* initially bare amorphous HfO2, then modified (added HCl: 2.5 per nm²), recoil ejection of Hf from the surface, kick along the outward normal to the Hf atom, which has 5 Hf-O and 2 Hf-Cl bonds to the surface and lies 1.56 Å below the highest atom, 1.19 nm² cell at 0 K, one trajectory after a recoil of 19.06 eV: r2SCAN molecular dynamics (remark: may be off, as the trajectory didn't conserve energy well; a learned potential made the glass) angle of its flight from the normal (as the HfClO(OH) comes clear) 17 degrees, kinetic energy of its lateral motion (as the HfClO(OH) comes clear) 0.13 eV, kinetic energy of its rotation and vibration (as the HfClO(OH) comes clear) 1.84 eV, kinetic energy of the slab (as the HfClO(OH) comes clear) 3.25 eV, largest displacement in the slab (as the HfClO(OH) comes clear) 3.33 Å
* O/Ru(0001) at a coverage of 1.3 atoms/nm², recoil ejection of RuO from the surface, collective kick of the RuO unit (shared ligands in) along the surface normal, outward, 9 Ru–Ru and 2 O–Ru bonds to the surface, Ru at −1.09 Å relative to the highest atom, 0.76 nm² cell, 0 K, one 10.3 eV trajectory: r2SCAN molecular dynamics angle of its flight from the normal (as the Ru comes clear) 17 degrees, kinetic energy of its lateral motion (as the Ru comes clear) 0.07 eV, kinetic energy of the slab (as the Ru comes clear) 0.47 eV, largest displacement in the slab (as the Ru comes clear) 0.61 Å